Calculated properties

Formula & Symmetry & Case & Functional & Remark & Ionization potential [eV] & lab value \\
\hline
Sb$_{2}$SeTe$_{2}$ & - & 2D sheet & PBE+D3(BJ) & doubtful & 5.4 & - \\
HfZrO4 & Pc & (010) surface, 5.0 Å film & HSE06@PBE & - & 8.4 & - \\
Hf$_{6}$Te$_{5}$SeS$_{6}$ & - & 2D sheet & HSEsol & - & 5.7 & - \\
CsICl2 & R-3m & (11-20) surface, 15.0 Å film & DFT-LDA & - & 5.9 & - \\
monoclinic Bi$_{2}$Sb$_{2}$SeTe$_{5}$ & Pm, No. 6 & 2D sheet, 2-layer stack & r²SCAN+D3(BJ) & doubtful & 4.9 & - \\
γ-indium(II) selenide & R3m, No. 160 & 2D sheet, 3-layer stack & PBE+D3(BJ) & - & 5.5 & - \\
sinoite (disilicon dinitride oxide) & - & (010) surface plane, d$_{slab}$ = 8.3 Å & hybrid DFT (HSE06) & - & 7.5 & - \\
Hf$_{3}$SeS$_{5}$ & - & 2D sheet & HSE06@PBE & - & 7.4 & - \\
monoclinic bismuth trioxide & - & (010) surface plane, d$_{slab}$ = 4.0 Å & PBE+D4 & - & 5.3 & - \\
alpha-quartz SiO2 & P3121 & (0001) surface, 12.7 Å film & HSEsol & - & 9.7 & SiO2 (amorphous): ionisation energy 9.4 eV \\
monoclinic Bi$_{3}$SbTe$_{6}$ & Pm, No. 6 & 2D sheet, 1L & PBE+D3(BJ) & - & 5.2 & - \\
2H-WTe2 & P63/mmc & sheet, 1 layer & rVV10 & - & 4.8 & - \\